Relaxed structures from a DFT study of a Ge dangling bond (backed by two Si and one Ge) near the interface of SiO2 on relaxed Si0.75Ge0.25(001)

They can include metastable forms and reference structures, such as a clean host or a free molecule. Learned potentials proposed many of the starting structures, and made any amorphous part.

A reaction's end (Ge24H4O72Si112, charge +1, net moment 1 μB), relaxed in r2SCAN:
212
Lattice="10.9898 0 0 0 10.9898 0 0.0872 0.6446 30.3031" pbc="T T T"
H 2.734 8.344 0.029
O 10.638 5.249 0.126
O 10.917 0.375 0.299
O 5.284 9.13 0.433
O 3.508 10.959 0.379
Ge 6.608 1.21 0.538
Ge 1.726 7.317 0.53
Si 4.69 4.705 0.7
Si 6.567 6.266 0.712
Si 0.953 1.54 0.83
Si 9.864 10.195 0.767
Si 9.506 4.367 0.885
Si 5.772 8.231 1.719
Si 2.737 0.406 1.794
Si 5.597 2.909 1.933
Si 2.873 5.7 1.88
Si 0.111 8.498 1.909
Si 8.206 0.207 2.04
Si 10.822 2.97 2.189
Si 8.206 5.667 2.251
Si 4.212 7.1 3.227
Si 1.541 9.825 3.224
Si 4.152 1.61 3.261
Si 1.448 4.336 3.26
Si 9.692 7.15 3.31
Si 6.946 9.666 3.266
Si 9.528 1.549 3.477
Si 6.933 4.159 3.46
Ge 5.508 0.113 4.596
Si 2.863 8.458 4.63
Ge 0.072 0.139 4.657
Si 2.805 2.969 4.652
Ge 5.508 5.648 4.673
Ge 0.057 5.698 4.66
Si 8.343 8.452 4.715
Si 8.28 2.909 4.877
Ge 6.875 1.487 6.123
Ge 1.445 1.579 6.06
Si 4.137 4.295 6.091
Si 9.69 4.317 6.117
Ge 6.952 7.042 6.068
Ge 1.466 7.096 6.053
Si 4.166 9.783 6.069
Si 9.689 9.787 6.105
Si 2.818 0.169 7.442
Si 2.801 5.677 7.449
Si 5.546 8.434 7.432
Si 0.064 2.943 7.459
Si 5.507 2.92 7.457
Si 8.316 5.667 7.472
Si 0.061 8.432 7.466
Si 8.322 11.143 7.471
Si 4.152 1.559 8.815
Si 9.676 1.564 8.804
Si 1.449 4.292 8.804
Si 6.94 4.263 8.794
Si 4.169 7.063 8.787
Si 9.662 7.065 8.813
Si 1.457 9.783 8.813
Si 6.937 9.778 8.793
Si 2.825 2.948 10.173
Si 8.329 2.928 10.17
Ge 0.034 5.641 10.173
Ge 5.528 5.644 10.155
Si 2.83 8.423 10.181
Si 8.295 8.446 10.157
Ge 0.061 11.16 10.195
Ge 5.55 11.158 10.179
Ge 6.919 7.07 11.545
Ge 1.479 1.592 11.602
Ge 6.962 1.581 11.598
Si 4.165 4.282 11.582
Si 9.661 4.265 11.582
Ge 1.45 7.021 11.576
Si 4.185 9.774 11.572
Si 9.639 9.776 11.554
Si 8.308 5.68 12.892
Si 10.988 8.39 12.883
Si 2.878 11.167 12.944
Si 0.076 2.97 12.985
Si 5.577 2.989 12.964
Si 2.797 5.598 12.981
Si 5.512 8.399 12.959
Si 8.327 11.149 12.964
Si 1.392 9.774 14.132
Si 4.27 1.583 14.309
Si 9.707 1.569 14.299
Si 6.895 4.462 14.312
Si 4.095 7.03 14.307
Si 9.67 6.973 14.277
Si 6.991 9.694 14.271
Si 1.464 4.251 14.432
Si 8.508 3.212 15.503
Si 2.63 8.384 15.553
Ge 5.613 11.036 15.635
Ge 0.092 11.123 15.636
Si 8.345 8.342 15.655
Si 2.838 2.8 15.758
Ge 0.076 5.696 15.818
Ge 5.48 5.806 15.803
H 7.307 2.284 16.021
Ge 3.692 10.093 16.743
Si 10.114 9.328 16.84
Si 2.002 0.81 16.869
Si 0.871 7.691 16.973
Si 4.199 4.225 17.08
Si 6.917 1.308 17.176
Si 6.883 7.25 17.166
Ge 9.783 4.157 17.271
O 8.356 0.955 17.871
O 3.25 5.052 18.178
O 7.494 6.125 18.171
O 6.308 8.406 18.194
H 3.931 9.71 18.19
Si 5.422 2.637 18.348
O 9.725 9.762 18.393
O 1.813 0.666 18.529
O 1.11 7.626 18.622
O 4.286 1.543 18.782
Si 8.712 5.472 18.998
Si 8.844 10.932 19.068
O 0.839 5.15 19.307
O 2.134 2.972 19.38
Si 2.322 4.544 19.413
Si 2.817 1.53 19.467
O 9.747 6.64 19.454
O 7.447 10.344 19.64
O 6.163 3.164 19.677
Si 0.363 6.652 19.681
Si 6.445 9.076 19.67
O 9.71 0.722 20.198
O 4.993 9.601 20.187
O 8.085 4.783 20.324
Si 6.625 4.238 20.784
O 2.955 4.919 20.838
O 5.515 5.408 20.827
O 7.001 8.028 20.785
O 3.78 7.391 20.873
O 3.046 1.107 20.989
O 0.761 6.953 21.205
Si 4.091 5.897 21.407
Si 4.173 8.87 21.395
Si 10.212 11.295 21.698
O 2.849 9.665 21.838
O 9.858 9.725 21.814
O 0.802 11.433 22.008
O 6.742 3.459 22.175
Si 2.393 11.194 22.156
Si 6.72 8.037 22.395
O 5.244 8.692 22.618
O 9.38 1.134 22.798
Si 0.434 6.665 22.764
O 6.829 6.53 22.939
O 4.024 5.849 23.011
O 10.928 5.168 23.122
O 10.111 7.511 23.128
O 7.809 8.909 23.192
Si 9.418 8.943 23.155
O 2.964 0.587 23.61
O 1.749 7.009 23.646
Si 6.324 3.098 23.694
O 4.966 2.244 23.755
Si 9.036 1.841 24.215
O 7.469 2.162 24.306
O 9.893 3.182 24.314
Si 3.096 6.331 24.255
Si 10.031 4.767 24.421
Si 7.036 5.878 24.413
O 6.189 4.497 24.503
O 8.594 5.5 24.53
O 9.94 9.63 24.481
Si 3.916 1.395 24.645
O 2.77 5.037 25.145
O 3.903 7.404 25.15
O 2.994 2.447 25.442
O 9.372 0.935 25.498
O 6.501 6.958 25.503
O 4.654 11.436 25.74
O 10.825 5.15 25.767
Si 10.084 10.518 25.787
O 0.681 10.703 26.015
Si 3.142 3.868 26.183
Si 5.132 7.523 26.208
O 5.229 9.064 26.694
O 4.599 4.051 26.854
Si 4.497 10.47 27.048
O 9.42 9.803 27.081
O 2.914 10.253 27.305
O 2.153 3.903 27.432
Si 10.569 5.116 27.355
Si 1.442 10.867 27.431
O 4.866 6.592 27.503
O 9.073 5.643 27.697
O 1.384 1.428 27.819
O 10.71 3.6 27.958
Si 5.137 5.066 27.989
O 0.659 6.143 28.013
O 6.705 4.699 28.114
Si 1.18 2.95 28.273
O 5.074 11.099 28.443
Si 10.053 9.523 28.543
O 0.621 10.004 28.526
Si 7.947 5.428 28.832
O 10.081 7.978 28.969
O 4.433 4.905 29.441
Si 0.31 6.968 29.368
O 7.375 6.81 29.503
H 7.412 2.389 29.613
O 9.236 10.332 29.677
O 1.549 3.041 29.836
O 8.564 4.481 30.013
Si 5.07 11.229 30.081

A reaction's end (Ge24H4O72Si112, charge +1, net moment 1 μB), relaxed in r2SCAN:
212
Lattice="10.9898 0 0 0 10.9898 0 0.0872 0.6446 30.3031" pbc="T T T"
H 2.737 8.342 0.03
O 10.64 5.247 0.133
O 10.919 0.368 0.3
O 5.289 9.127 0.43
O 3.511 10.955 0.379
Ge 6.61 1.207 0.536
Ge 1.728 7.315 0.528
Si 4.69 4.701 0.698
Si 6.568 6.261 0.713
Si 0.956 1.535 0.826
Si 9.866 10.189 0.769
Si 9.507 4.363 0.887
Si 5.774 8.228 1.716
Si 2.739 0.401 1.793
Si 5.597 2.905 1.93
Si 2.875 5.698 1.877
Si 0.113 8.494 1.909
Si 8.207 0.204 2.038
Si 10.825 2.965 2.186
Si 8.206 5.662 2.252
Si 4.212 7.098 3.225
Si 1.54 9.822 3.224
Si 4.152 1.609 3.258
Si 1.45 4.332 3.257
Si 9.692 7.147 3.309
Si 6.947 9.664 3.264
Si 9.53 1.544 3.473
Si 6.931 4.154 3.459
Ge 5.508 0.112 4.591
Si 2.806 2.966 4.65
Si 2.863 8.455 4.628
Ge 0.071 0.135 4.656
Ge 5.506 5.645 4.672
Ge 0.057 5.694 4.656
Si 8.343 8.45 4.713
Si 8.279 2.902 4.872
Ge 1.466 7.092 6.05
Ge 6.876 1.482 6.12
Ge 1.445 1.578 6.056
Si 4.134 4.294 6.09
Si 9.688 4.312 6.108
Ge 6.95 7.041 6.066
Si 4.166 9.782 6.063
Si 9.688 9.784 6.104
Si 2.82 0.167 7.435
Si 2.799 5.677 7.45
Si 5.543 8.435 7.427
Si 0.06 2.941 7.452
Si 5.509 2.921 7.453
Si 8.314 5.659 7.463
Si 0.06 8.427 7.462
Si 8.318 11.136 7.471
Si 4.156 1.558 8.807
Si 9.671 1.564 8.795
Si 1.438 4.292 8.799
Si 6.935 4.268 8.793
Si 4.168 7.067 8.784
Si 9.659 7.052 8.804
Si 1.46 9.781 8.803
Si 6.933 9.773 8.796
Si 8.284 8.416 10.149
Si 8.325 2.928 10.163
Si 2.828 2.956 10.153
Ge 11.014 5.638 10.179
Ge 5.529 5.656 10.155
Si 2.829 8.424 10.179
Ge 0.06 11.159 10.176
Ge 5.548 11.16 10.182
Si 9.651 9.745 11.514
Ge 1.496 1.582 11.573
Ge 6.958 1.594 11.598
Si 4.156 4.294 11.567
Si 9.642 4.262 11.59
Ge 1.448 7.02 11.573
Ge 6.922 7.056 11.576
Si 4.186 9.773 11.573
Si 8.295 5.653 12.943
Si 10.984 8.383 12.883
Si 8.311 11.091 12.91
Si 2.876 11.169 12.94
Si 0.114 2.988 12.951
Si 5.549 3.003 12.952
Si 2.795 5.608 12.982
Si 5.512 8.411 12.974
Si 9.893 1.365 14.11
Si 1.4 9.764 14.126
Si 4.259 1.597 14.292
Si 6.8 4.486 14.341
Si 9.663 6.981 14.29
Si 4.071 7.06 14.314
Si 6.979 9.719 14.297
Si 1.462 4.266 14.442
H 8.973 2.43 14.901
Si 2.653 8.431 15.578
Ge 5.686 11.173 15.64
Si 2.846 2.827 15.749
Si 8.339 8.355 15.662
Ge 0.126 11.092 15.672
Ge 0.089 5.733 15.822
Ge 5.429 5.857 15.832
Si 8.053 3.278 15.888
Ge 3.774 10.15 16.722
Si 2.048 0.831 16.858
Si 10.105 9.317 16.87
Si 0.894 7.709 16.994
Si 7.059 1.554 17.061
Si 4.187 4.244 17.106
Si 6.871 7.283 17.183
Ge 9.739 4.252 17.255
O 8.364 0.969 17.894
O 3.214 5.056 18.191
O 7.48 6.175 18.204
O 6.304 8.455 18.191
H 3.966 9.76 18.174
Si 5.444 2.639 18.327
O 9.711 9.77 18.407
O 1.835 0.673 18.51
O 1.122 7.622 18.64
O 4.298 1.556 18.767
Si 8.706 5.514 19.023
Si 8.83 10.953 19.081
O 0.817 5.15 19.334
O 2.129 2.966 19.399
Si 2.301 4.541 19.434
Si 2.835 1.533 19.462
O 9.744 6.677 19.492
O 6.164 3.167 19.673
Si 0.362 6.661 19.705
Si 6.44 9.101 19.679
O 7.454 10.354 19.686
O 9.717 0.727 20.209
O 4.982 9.615 20.195
O 8.076 4.804 20.335
Si 6.621 4.235 20.784
O 5.503 5.397 20.839
O 6.979 8.024 20.776
O 2.94 4.921 20.854
O 3.78 7.39 20.865
O 3.061 1.09 20.979
O 0.776 6.966 21.223
Si 4.083 5.899 21.412
Si 4.166 8.869 21.396
Si 10.22 11.299 21.704
O 2.839 9.657 21.843
O 9.88 9.725 21.823
O 0.809 11.448 22.013
O 6.753 3.451 22.173
Si 2.398 11.192 22.152
Si 6.713 8.037 22.387
O 5.237 8.687 22.621
O 9.383 1.127 22.81
Si 0.433 6.673 22.778
O 6.833 6.533 22.937
O 4.015 5.867 23.016
O 10.932 5.171 23.126
O 10.1 7.508 23.133
O 7.804 8.917 23.173
Si 9.413 8.944 23.153
O 2.975 0.584 23.605
Si 6.333 3.096 23.692
O 1.739 7.02 23.672
O 4.983 2.231 23.752
Si 9.047 1.842 24.223
O 7.484 2.179 24.321
O 9.917 3.176 24.318
Si 3.091 6.34 24.265
Si 10.035 4.763 24.421
Si 7.035 5.874 24.408
O 6.178 4.499 24.493
O 8.59 5.481 24.528
O 9.918 9.623 24.49
Si 3.925 1.391 24.64
O 2.771 5.04 25.148
O 3.902 7.408 25.163
O 3.005 2.449 25.433
O 9.382 0.937 25.509
O 6.503 6.953 25.502
O 4.656 11.432 25.741
O 10.825 5.156 25.768
Si 10.081 10.512 25.791
O 0.681 10.681 26.014
Si 3.146 3.866 26.178
Si 5.139 7.523 26.211
O 5.238 9.062 26.699
O 4.602 4.052 26.853
Si 4.5 10.467 27.047
O 9.418 9.801 27.088
O 2.918 10.246 27.306
O 2.155 3.893 27.427
Si 10.57 5.113 27.355
Si 1.443 10.856 27.428
O 4.876 6.593 27.509
O 9.076 5.64 27.701
O 1.38 1.42 27.809
O 10.711 3.595 27.954
Si 5.141 5.064 27.989
O 0.662 6.135 28.018
O 6.707 4.694 28.119
Si 1.181 2.942 28.264
O 5.075 11.098 28.443
Si 10.055 9.517 28.545
O 0.623 9.998 28.529
Si 7.949 5.423 28.833
O 10.084 7.972 28.971
O 4.433 4.903 29.44
Si 0.311 6.962 29.37
O 7.379 6.806 29.506
H 7.414 2.387 29.612
O 9.238 10.323 29.682
O 1.551 3.03 29.829
O 8.566 4.477 30.015
Si 5.073 11.226 30.079

A reaction's end (Ge24H4O72Si112, charge +1, net moment 1 μB), relaxed in r2SCAN:
212
Lattice="10.9898 0 0 0 10.9898 0 0.0872 0.6446 30.3031" pbc="T T T"
H 2.736 8.351 0.031
O 10.644 5.257 0.138
O 10.913 0.381 0.31
O 5.285 9.123 0.424
O 3.507 10.952 0.381
Ge 6.602 1.205 0.526
Ge 1.727 7.322 0.521
Si 4.688 4.703 0.689
Si 6.574 6.261 0.708
Si 0.953 1.547 0.823
Si 9.861 10.196 0.765
Si 9.51 4.366 0.876
Si 5.77 8.233 1.717
Si 2.739 0.401 1.794
Si 5.593 2.907 1.928
Si 2.87 5.701 1.875
Si 0.11 8.497 1.91
Si 8.198 0.212 2.038
Si 10.821 2.975 2.196
Si 8.209 5.663 2.254
Si 4.204 7.104 3.219
Si 1.531 9.829 3.22
Si 4.146 1.616 3.256
Si 1.446 4.342 3.257
Si 9.688 7.151 3.305
Si 6.943 9.67 3.262
Si 9.519 1.553 3.471
Si 6.925 4.161 3.454
Ge 5.503 0.119 4.601
Si 2.857 8.461 4.636
Ge 0.066 0.142 4.665
Si 2.8 2.972 4.657
Ge 0.052 5.703 4.669
Ge 5.498 5.659 4.678
Si 8.333 8.453 4.719
Si 8.268 2.913 4.884
Ge 6.868 1.489 6.128
Ge 1.438 1.585 6.061
Si 4.131 4.299 6.091
Si 9.681 4.32 6.114
Ge 6.944 7.046 6.071
Ge 1.461 7.101 6.055
Si 4.159 9.789 6.067
Si 9.681 9.788 6.105
Si 5.537 8.44 7.444
Si 2.812 0.173 7.452
Si 0.053 2.947 7.469
Si 5.497 2.928 7.474
Si 2.795 5.681 7.464
Si 8.307 5.67 7.484
Si 0.053 8.436 7.48
Si 8.312 11.139 7.487
Si 4.141 1.563 8.824
Si 9.663 1.57 8.808
Si 1.435 4.296 8.809
Si 6.929 4.273 8.804
Si 4.161 7.072 8.792
Si 9.652 7.066 8.821
Si 1.449 9.791 8.818
Si 6.926 9.777 8.808
Si 8.316 2.933 10.187
Si 2.805 2.952 10.189
Ge 11.01 5.644 10.195
Ge 5.521 5.661 10.176
Si 2.82 8.43 10.196
Si 8.282 8.437 10.183
Ge 0.051 11.169 10.207
Ge 5.543 11.166 10.2
Ge 1.454 1.602 11.62
Ge 6.953 1.588 11.617
Si 4.149 4.293 11.579
Si 9.645 4.269 11.603
Ge 1.44 7.028 11.586
Ge 6.914 7.066 11.589
Si 4.174 9.781 11.583
Si 9.631 9.781 11.556
Si 8.283 5.652 12.946
Si 10.974 8.395 12.897
Si 0.045 2.968 13.017
Si 5.552 3.008 12.967
Si 2.787 5.608 12.993
Si 5.505 8.421 12.987
Si 2.861 11.177 12.955
Si 8.333 11.153 12.978
Si 1.381 9.78 14.143
Si 4.256 1.594 14.301
Si 9.66 1.592 14.338
Si 4.084 7.044 14.317
Si 9.657 6.981 14.289
Si 6.972 9.74 14.293
Si 1.442 4.27 14.439
Si 6.879 4.407 14.365
Si 8.29 3.022 15.638
Si 2.647 8.419 15.569
Ge 0.081 11.136 15.639
Si 8.339 8.372 15.653
Ge 5.68 11.171 15.665
Si 2.829 2.824 15.751
Ge 0.062 5.723 15.82
Ge 5.47 5.811 15.8
Ge 3.752 10.143 16.714
Si 2.014 0.818 16.849
Si 10.117 9.338 16.854
Si 7.112 1.581 17.01
Si 0.881 7.702 16.974
Si 4.201 4.235 17.086
Ge 9.748 4.137 17.192
Si 6.89 7.252 17.154
H 10.759 3.071 17.63
O 8.363 0.962 17.903
O 7.528 6.115 18.119
O 3.264 5.078 18.182
O 6.318 8.399 18.19
H 3.945 9.738 18.163
Si 5.465 2.622 18.282
O 9.722 9.761 18.402
O 1.84 0.673 18.509
O 1.112 7.6 18.62
O 4.338 1.497 18.692
Si 8.73 5.421 18.943
Si 8.834 10.939 19.073
O 0.858 5.115 19.309
Si 2.892 1.51 19.423
O 2.23 2.962 19.369
Si 2.352 4.538 19.414
O 9.752 6.592 19.439
O 6.093 3.141 19.68
Si 0.363 6.614 19.668
Si 6.456 9.07 19.664
O 7.468 10.322 19.68
O 9.717 0.715 20.206
O 5 9.592 20.18
O 8.074 4.738 20.264
Si 6.617 4.216 20.749
O 2.963 4.919 20.849
O 5.531 5.41 20.828
O 6.995 8.003 20.772
O 3.121 1.074 20.946
O 3.787 7.385 20.877
O 0.757 6.928 21.194
Si 4.107 5.893 21.404
Si 4.186 8.864 21.389
Si 10.25 11.298 21.688
O 2.862 9.656 21.839
O 9.931 9.722 21.833
O 0.844 0.478 21.966
Si 2.428 11.198 22.117
O 6.755 3.46 22.157
Si 6.734 8.036 22.379
O 5.258 8.688 22.616
Si 0.434 6.646 22.75
O 9.428 1.125 22.809
O 6.852 6.536 22.944
O 4.045 5.847 23.013
O 10.928 5.149 23.121
O 10.114 7.492 23.125
Si 9.44 8.934 23.146
O 7.83 8.92 23.157
O 2.982 0.595 23.582
O 1.75 6.989 23.637
Si 6.34 3.098 23.671
O 4.98 2.248 23.753
Si 9.05 1.833 24.211
Si 3.102 6.323 24.242
O 7.484 2.159 24.283
O 9.907 3.172 24.352
Si 10.038 4.76 24.422
Si 7.045 5.873 24.408
O 6.202 4.491 24.494
O 8.602 5.491 24.547
O 9.939 9.592 24.5
Si 3.926 1.391 24.625
O 2.782 5.028 25.137
O 3.897 7.398 25.152
O 3.002 2.432 25.441
O 9.357 0.918 25.499
O 6.501 6.945 25.508
O 4.654 11.425 25.727
O 10.839 5.157 25.766
Si 10.074 10.506 25.783
O 0.67 10.705 26.02
Si 3.15 3.857 26.169
Si 5.131 7.515 26.199
O 5.226 9.055 26.695
O 4.604 4.04 26.853
Si 4.492 10.463 27.031
O 9.415 9.797 27.088
Si 10.576 5.117 27.347
O 2.911 10.249 27.302
O 2.16 3.897 27.423
Si 1.439 10.864 27.428
O 4.866 6.589 27.504
O 9.081 5.646 27.698
O 1.385 1.423 27.833
O 10.714 3.603 27.959
Si 5.137 5.063 27.979
O 0.663 6.141 28.019
O 6.706 4.698 28.119
Si 1.185 2.951 28.263
O 5.066 11.094 28.435
Si 10.053 9.521 28.542
O 0.621 10.002 28.532
Si 7.95 5.429 28.823
O 10.079 7.978 28.98
O 4.433 4.902 29.436
Si 0.309 6.969 29.365
O 7.382 6.81 29.504
H 7.408 2.395 29.607
O 9.236 10.331 29.68
O 1.548 3.048 29.833
O 8.568 4.483 30.009
Si 5.064 11.221 30.067

A reaction's end (Ge24H4O72Si112, charge +1, net moment 1 μB), relaxed in r2SCAN:
212
Lattice="10.9898 0 0 0 10.9898 0 0.0872 0.6446 30.3031" pbc="T T T"
H 2.743 8.345 0.035
O 10.66 5.23 0.14
O 10.919 0.371 0.304
O 5.285 9.131 0.435
O 3.511 10.96 0.38
Ge 6.612 1.208 0.534
Ge 1.737 7.32 0.54
Si 4.694 4.703 0.702
Si 6.567 6.268 0.717
Si 0.955 1.539 0.83
Si 9.867 10.194 0.779
Si 9.509 4.364 0.888
Si 5.773 8.233 1.721
Si 2.741 0.407 1.795
Si 5.604 2.907 1.931
Si 2.881 5.698 1.883
Si 0.119 8.499 1.915
Si 8.207 0.209 2.044
Si 10.823 2.966 2.191
Si 8.212 5.669 2.251
Si 4.217 7.099 3.23
Si 1.547 9.826 3.228
Si 4.158 1.611 3.259
Si 1.453 4.333 3.257
Si 9.698 7.151 3.31
Si 6.95 9.666 3.266
Si 9.531 1.547 3.481
Si 6.94 4.158 3.459
Ge 5.513 0.115 4.593
Si 2.811 2.969 4.648
Si 2.868 8.457 4.632
Ge 0.076 0.138 4.659
Ge 5.515 5.648 4.672
Ge 0.064 5.698 4.656
Si 8.349 8.454 4.713
Si 8.284 2.908 4.879
Ge 6.879 1.485 6.124
Ge 1.452 1.58 6.056
Si 4.142 4.295 6.088
Si 9.699 4.318 6.109
Ge 6.959 7.043 6.065
Ge 1.47 7.095 6.053
Si 4.174 9.784 6.065
Si 9.692 9.788 6.105
Si 2.826 0.169 7.434
Si 2.807 5.677 7.446
Si 5.555 8.438 7.425
Si 0.07 2.944 7.451
Si 5.511 2.921 7.456
Si 8.328 5.668 7.463
Si 0.064 8.431 7.464
Si 8.324 11.14 7.474
Si 4.157 1.556 8.812
Si 9.681 1.569 8.795
Si 1.452 4.291 8.798
Si 6.953 4.265 8.781
Si 4.179 7.068 8.775
Si 9.663 7.066 8.811
Si 1.466 9.784 8.803
Si 6.941 9.774 8.8
Ge 5.554 5.66 10.133
Si 2.824 2.946 10.165
Si 8.332 2.929 10.162
Ge 0.035 5.642 10.165
Si 2.843 8.427 10.169
Si 8.296 8.436 10.167
Ge 0.063 11.157 10.177
Ge 5.556 11.16 10.182
Si 4.202 4.278 11.534
Si 9.647 9.778 11.541
Ge 1.482 1.579 11.593
Ge 6.978 1.578 11.596
Si 9.653 4.278 11.573
Ge 1.455 7.025 11.555
Ge 6.923 7.062 11.574
Si 4.189 9.773 11.571
Si 5.585 2.997 12.943
Si 2.856 5.619 12.918
Si 8.289 5.643 12.926
Si 11.012 8.408 12.868
Si 2.881 11.163 12.944
Si 11.01 2.929 12.959
Si 5.514 8.414 12.975
Si 8.345 11.143 12.962
Si 1.392 9.782 14.15
Si 1.64 4.068 14.23
Si 9.634 7.036 14.233
Si 4.308 1.563 14.274
Si 9.664 1.583 14.332
Si 4.099 7.035 14.319
Si 6.979 9.735 14.284
Si 6.893 4.409 14.356
H 1.072 5.123 15.31
Si 8.287 3.001 15.63
Si 2.65 8.41 15.572
Ge 0.095 11.156 15.635
Si 2.906 2.769 15.747
Si 8.344 8.392 15.661
Ge 5.702 11.155 15.665
Ge 5.496 5.815 15.797
Ge 10.778 5.951 16.042
Ge 3.773 10.127 16.717
Si 2.033 0.796 16.852
Si 10.102 9.4 16.874
Si 7.102 1.584 17.025
Si 4.219 4.248 17.074
Si 0.894 7.823 17.063
Ge 9.679 4.131 17.246
Si 6.889 7.274 17.167
O 8.353 1.001 17.94
O 3.239 5.086 18.134
O 7.494 6.156 18.181
O 6.318 8.44 18.181
H 3.957 9.736 18.17
Si 5.466 2.645 18.292
O 9.694 9.798 18.42
O 1.853 0.668 18.509
O 4.333 1.535 18.722
O 1.111 7.684 18.701
Si 8.699 5.47 19.007
Si 8.812 10.971 19.109
O 2.185 2.977 19.325
O 0.851 5.162 19.264
Si 2.874 1.536 19.43
Si 2.334 4.553 19.375
O 9.752 6.626 19.461
O 6.136 3.179 19.662
Si 0.365 6.644 19.702
Si 6.44 9.088 19.671
O 7.445 10.347 19.703
O 9.699 0.737 20.241
O 4.979 9.601 20.175
O 8.067 4.789 20.331
Si 6.605 4.235 20.777
O 2.954 4.919 20.807
O 5.506 5.416 20.842
O 6.973 8.008 20.767
O 3.759 7.394 20.862
O 3.087 1.118 20.959
O 0.761 6.897 21.232
Si 4.074 5.902 21.399
Si 4.161 8.871 21.382
Si 10.234 11.312 21.723
O 2.842 9.678 21.818
O 9.921 9.734 21.855
O 0.828 0.496 21.985
Si 2.413 11.217 22.127
O 6.73 3.449 22.165
Si 6.711 8.037 22.379
O 5.232 8.685 22.607
O 9.411 1.137 22.841
Si 0.405 6.634 22.786
O 6.836 6.539 22.947
O 3.987 5.855 23.001
O 10.9 5.135 23.142
O 10.072 7.482 23.111
O 7.803 8.931 23.146
Si 9.414 8.932 23.157
O 2.977 0.591 23.59
Si 6.321 3.101 23.688
O 1.709 6.99 23.681
O 4.975 2.232 23.757
Si 9.038 1.832 24.254
O 7.48 2.192 24.312
Si 3.075 6.324 24.26
O 9.919 3.154 24.414
Si 7.023 5.873 24.415
O 6.156 4.505 24.485
Si 10.02 4.747 24.455
O 8.572 5.459 24.549
O 9.905 9.566 24.521
Si 3.921 1.385 24.64
O 2.777 5.022 25.147
O 3.889 7.398 25.149
O 2.998 2.431 25.445
O 9.319 0.887 25.523
O 6.489 6.953 25.508
O 4.652 11.419 25.734
O 10.823 5.186 25.779
Si 10.051 10.479 25.808
O 0.648 10.684 26.023
Si 3.145 3.852 26.184
Si 5.117 7.514 26.208
O 5.208 9.052 26.704
O 4.6 4.032 26.864
Si 4.483 10.464 27.047
O 9.401 9.766 27.11
O 2.898 10.263 27.302
O 2.149 3.892 27.429
Si 10.57 5.135 27.366
Si 1.42 10.862 27.432
O 4.851 6.579 27.501
O 9.076 5.664 27.708
O 1.348 1.425 27.813
O 10.704 3.617 27.963
Si 5.136 5.057 27.991
O 0.666 6.155 28.026
O 6.708 4.705 28.113
Si 1.169 2.949 28.269
O 5.065 11.093 28.442
O 0.613 9.995 28.537
Si 10.046 9.508 28.568
Si 7.945 5.438 28.835
O 10.081 7.97 29.016
O 4.438 4.899 29.445
Si 0.319 6.964 29.39
O 7.369 6.817 29.507
H 7.422 2.384 29.611
O 9.232 10.328 29.696
O 1.547 3.035 29.832
O 8.563 4.49 30.015
Si 5.07 11.227 30.078
